Computed values

Task: estimate the MACE-MPA-0 (machine-learned potential) result for ordered Cd₀.₅Zn₀.₅Te in #156 (-3% uniaxial strain parallel to [11-20]).
Answer: minimum optical phonon frequency ω_min at the Γ point (imaginary modes negative) 33.89 cm⁻¹

Task: estimate the PET-OMat-S (machine-learned potential) result for Co₂OS in #160 (remark: doubtful: it relaxed to a cell whose proportions differ from the given one's by over 8%).
Answer: cell volume per atom 13 Å³ per atom

Task: estimate the r²SCAN result for Ge₃Hf₃N₈ in #9.
Answer: directional harmonic mean hole mass ⟨1/mh*⟩⁻¹ 1.700 m_0

As measured, RbBr (rocksalt, Fm-3m) at ambient pressure has a band gap of 7.4 eV.
Task: estimate the LDA result for rock-salt RbBr in Fm-3m (at 1 GPa).
Answer: calculated band gap 4.5 eV